DFT results

[MS2] MnHI (P63/mmc) (remark: doubtful: it includes the strain energy of another functional's geometry): ΔE_f = -0.1 eV/atom
[PBEsol] BaZn2P2 (I4/mmm): ΔE_f = -0.7 eV/atom
[PET-OMat-S (machine-learned potential)] AuAg5Cl6 (R3): ΔE_f = -0.5 eV/atom
[PBEsol+D3] Li2AgSn2 (I41/amd) (remark: doubtful: it includes the strain energy of another functional's geometry): ΔE_f = -0.3 eV/atom
[PBE+D3(BJ)] ordered W0.25Mo0.75S2 (Cm): ΔE_f = -1.0 eV/atom
[MACE-MPA-0 (machine-learned potential)] PdFe2 (C2/c): ΔE_f = 0.0 eV/atom
[MACE-MPA-0 (machine-learned potential)] Ga2Al5BN8 (P3m1): ΔE_f = -1.1 eV/atom
[PBE] NaLuPd6O8 (Pm-3): ΔE_f = -1.1 eV/atom